DFT results

According to DFT (r2SCAN), an O vacancy near the interface of SiO2 on 4H-SiC(11-20) (1.2 Å into the amorphous SiO2 from interface 1, total charge 0, reaction: Si-Si + H2 → Si-H + H-Si) (remark: one path at one site in one model; not checked against measurements) has an energy of the initial state relative to the neutral site alone and H2 in the gas of 0.00 eV, an energy of the transition state relative to the neutral site alone and H2 in the gas of 1.54 eV and an energy of the final state relative to the neutral site alone and H2 in the gas of -0.68 eV.
At the HSE06-D3(BJ)//r2SCAN+rVV10 level, the reaction O-SiHCl(OH)* + H2O → O-SiH(OH)2* + HCl (co-reactant's ligand exchange; following O-H* + SiHCl3 → O-SiHCl2* + HCl and then O-SiHCl2* + H2O → O-SiHCl(OH)* + HCl; the grafted Si is bonded to one O of the surface) on (101)-oriented alpha-cristobalite SiO₂ with a silanol number of 4.9 OH/nm2 (all single silanols) (lateral cell size 1.63 nm²) (remark: r2SCAN+rVV10 missed its lab check on barriers; a higher saddle may lie on the way) shows an activation barrier (from the adsorbed state) of 1.04 eV, a transition-state energy (relative to the separated reactants) of 0.28 eV and a reverse barrier (from the adsorbed products) of 0.70 eV.
According to rev-vdW-DF2, HI* on Si-terminated tetragonal WSi₂(112) with F* preadsorbed at 14.5 nm⁻² (lateral cell area: 1.24 nm²) (remark: this method missed its lab check on clean surfaces; the surface itself rearranges; the layer rearranges into a lower form than its reference; the layer has a lower arrangement that the search missed; may include a further rebuilding of the surface) has an adsorption energy (negative if bound) of -0.24 eV.
According to r2SCAN-D4//ωB97X-D3(BJ), the gas-phase ligand exchange Sb(N(CH₃)₂)3 + SiH₂Cl₂ → Sb(N(CH₃)₂)2Cl + SiH₂ClN(CH₃)₂ (remark: not checked against measurements; part of the path wasn't followed, so the barrier may be higher; a lower saddle may exist) has an activation enthalpy at 298 K (from separated reactants, singlet path) of 7.2 kJ/mol.
At the LAK on r2SCAN geometries level, a Zn atom (bonded to 5 O; 3.21 Å from the defect) at an O vacancy (charge 0; the missing O was bonded to 1 Ga and 3 Zn; nearest metals Zn at 1.5 Å, Ga at 2.2 Å, Zn at 2.4 Å, Zn at 2.6 Å and Ga at 3.1 Å) in amorphous indium gallium zinc oxide with an atomic ratio of In:Ga:Zn = 1:3:6 (remark: such values missed their lab check; a learned potential made the glass; it may ionize in a larger cell) shows a quadrupole coupling C_Q of ⁶⁷Zn of 13.9 MHz.
According to LDA + Kubo-Greenwood on PBEsol geometries, randomly placed Cr atoms on Ti sites in TiSi2 (space group Fddd) (11.9 per 100 lattice sites, or 36% of the Ti sites, begun with parallel moments, atoms at rest, averaged over directions, two spin channels in parallel) (remark: spin mixing could raise it) has a residual resistivity of 151 μΩ cm and a residual resistivity per defect concentration of 13 μΩ cm per % of sites.
According to hybrid DFT (HSE06), the In-La pair (In_Hf–La_Hf) in monoclinic HfO₂ (space group No. 14) (charge -1, spin 1/2, about C1 symmetry, nucleus: O with 3 Hf at 2.05 to 2.13 Å, 2.74 Å from the atom with the most spin) (remark: this charge is never the stable one) has an isotropic ¹⁷O hyperfine coupling a of -4.22 MHz, an axial ¹⁷O hyperfine coupling b (A∥ = a + 2b) of -3.43 MHz, a quadrupole coupling eQVzz/h of ¹⁷O of 0.74 MHz, a field-gradient asymmetry η of 0.88, a net spin on the atom (in its Voronoi cell) of 0.019 electrons and a net s spin on the atom (in its PAW sphere) of 0.001 electrons.
At the DFT (PBEsol) level, the band of the antisymmetric Si-N stretch of NH2 bonded to two Si (one mode per cell) at the reacting site after the step N-H* + MoCl5 → N-MoCl4* + HCl on β-Si₃N₄(0001) with surface densities of 6.0 nm⁻² for NH₂ and 6.0 nm⁻² for NH (A_cell = 1.5 nm²) (remark: such values missed their lab check in r2SCAN+rVV10; other bonds also changed, which the equation doesn't show; the product may have lower forms; less sure, as it couples to atoms that were held) shows a harmonic wavenumber of 718 cm-1.
At the ωB97M-V/SMD//B3LYP-D4 level, the aqueous cleavage of the Si-N bond of SiCl(OH)2-NHSiH3 (a cluster model of nitride with leftover Cl) by HF with H3PO4 (1 M pre-complexed etchant, +3 explicit H2O, associative route) (remark: this method missed its lab check; ωB97M-V's Si-N barriers are far below those from measured etch rates) shows a Gibbs energy barrier at 25 °C (largest rise from the reactants or any minimum reached first) of 47.6 kJ/mol and a log10 of the Eyring rate per bond in s⁻¹ (25 °C, 1 mol/L of preassociated etchant) of 4.5.
At the HISS level, an O vacancy near the interface of amorphous La2O3 on amorphous HfO2 (5.4 Å into the amorphous HfO2 from interface 1, at a site bonded to 3 Hf) (remark: one site in one model; the carrier is trapped on other atoms nearby; not converged with the cell's size; the same calculation in HSE06 missed its lab check) shows an effective correlation energy U (charge 0) of 0.98 eV.
At the r2SCAN+rVV10 on rev-vdW-DF2 geometries level, an ordered monolayer of the carboxylic acid C19H38O2 (R-COOH → RCOO* + ½ H2, R = octadecyl) on clean rhenium (0001) surface (coverage 5.08 molecules nm⁻², 1 per surface cell) (remark: not checked against measurements) shows a reaction energy per molecule (from the uncoated surface and the gas, negative if favourable) of -2.99 eV and a work function of the uncoated surface of 5.17 eV.
According to DFT (r2SCAN), the P-F pair (P_Ge–Fᵢ) in zinc-blende Si₀.₅Ge₀.₅ (space group No. 216) (an ordered alloy, charge 0, C3v symmetry, atom: the defect's P, with 4 Si as neighbours) has an on-site force constant (stiffest axis, with all other atoms held) of 11.8 eV/Å², an on-site force constant (middle axis, with all other atoms held) of 11.8 eV/Å² and an on-site force constant (softest axis, with all other atoms held) of 7.69 eV/Å².
At the DD-PBE0 on HSE06 geometries level, the La-W pair (La_Hf–W_Hf) in ordered Hf₀.₅Zr₀.₅O₂ (space group No. 7) (polar orthorhombic phase, Hf and Zr in alternate (001) planes, charge -2, spin 3/2, about C1 symmetry, nucleus: Hf with 7 O at 2.03 to 2.28 Å, 3.78 Å from the atom with the most spin) (remark: hardly checked against measurements for such a metal; the isotropic part lacks core polarization) shows an isotropic ¹⁷⁷Hf hyperfine coupling a of 1.83 MHz and an axial ¹⁷⁷Hf hyperfine coupling b (A∥ = a + 2b) of -0.13 MHz.
At the HSE06 on r2SCAN+rVV10 geometries level, w-AlN:Sb with Sb at 4.17% of cation sites (zero stress, single Al₄₆Sb₂N₄₈ SQS, lowest-energy unconstrained switching path found, 48 f.u. reversed) (remark: the saddle is unconfirmed) shows a calculated band gap (at the transition state) of 2.7 eV.
At the rev-vdW-DF2 level, the reaction Hf(CpH)(NH2)Cl* → Hf(NH2)Cl* + CpH* on Hf/N-terminated HfN(100) (remark: the barrier may be too low, as DFT didn't follow the whole path) shows a Hf-C distance in the transition state (breaking bond) of 3.38 Å, a magnitude of the transition state's imaginary frequency (rigid slab) of 60 cm-1, a net Bader charge on the adsorbate in the transition state of -0.74 e and a zero-point correction to the forward barrier of -0.06 eV.
At the PBEsol on HSE06 geometries level, the Ge-vacancy pair (Ge_Al–V_N) in wurtzite AlN (charge -1, spin 1/2, about Cs symmetry, nucleus: Al with 3 N at 1.94 to 1.98 Å, with the most spin) (remark: this charge is never the stable one) shows a quadrupole coupling eQVzz/h of ²⁷Al of 5.05 MHz and a net spin on the atom (in its Voronoi cell) of 0.160 electrons.